With LAK on r2SCAN geometries, we obtain for an O atom (bonded to 1 Ga and 3 Zn; 2.96 Å from the defect) at an O vacancy (charge 0; the missing O was bonded to 1 Ga and 3 Zn; nearest metals Zn at 1.7 Å, Zn at 1.8 Å, Zn at 1.9 Å, Ga at 3.0 Å and Zn at 3.2 Å) in a-GaZnO (Ga:Zn = 1:2) (remark: such values missed their lab check; a learned potential made the glass; includes a lasting rearrangement of the glass) an oxygen-17 quadrupolar coupling C_Q of 3.98 MHz. With HISS + transition-state theory with a kT/h prefactor, we obtain for a regular Si-O bond adjacent to the Al2O3/Si(001) interface (0.0 Å into the Si from interface 1, the upper (001) face of Si against Al2O3, total charge 0, reaction: Si-O + HF → Si-F + H-O) (remark: one path at one site in one model; not checked against measurements) a common logarithm of the forward rate coefficient in s⁻¹, with zero-point correction, at 125 °C of -18.6, a common logarithm of the forward rate coefficient in s⁻¹, with zero-point correction, at 400 °C of -5.5, a decadic logarithm of the ZPVE-corrected rate constant of the reverse reaction in s⁻¹ at 125 °C of 0.1 and a decadic logarithm of the ZPVE-corrected rate constant of the reverse reaction in s⁻¹ at 400 °C of 5.5. Calculations on the reaction Rh(acac)(CO)2* → Rh(CH3C(O)CHC(CH2)O)(CO)2* + H* on Rh(211) precovered with 11.2 H per nm² (1.78 nm² cell, acac: acetylacetonate) with harmonic transition-state theory on RPBE//rev-vdW-DF2 (remark: the barrier may be too high, as the path starts above the reactants' lowest state; may be too fast, as any rise to the separated fragments isn't counted) yield a log10 of the forward rate constant in s⁻¹ at 200 °C of 2.1, a log10 of the forward rate constant in s⁻¹ at 300 °C of 3.9, a log10 of the forward rate constant in s⁻¹ at 400 °C of 5.1 and a common logarithm of the reaction probability per surface collision from the gas phase at 300 °C, layer blocking not included of -11.7. With dielectric-dependent range-separated hybrid r2SCAN, we obtain for OH on Se's site in free-standing monolayer SnSe (puckered) an equilibrium charge state at midgap of 1 e, a q_max (stable charge states) of 1 e and a most negative stable charge state of -1 e.